Calculated properties

hybrid DFT (HSE06) gives AcBr2I(001) [Cmcm] (9.5 Å thick film) a calculated Eg^dir of 4.307 eV.